Calculated properties

rev-vdW-DF2 predicts that F5Mo in C2/m, No. 12 (remark: has imaginary modes; open d shells are described poorly without a U) has a nearest-neighbor F-F distance of 2.600 Å and a closest F-Mo contact of 1.826 Å.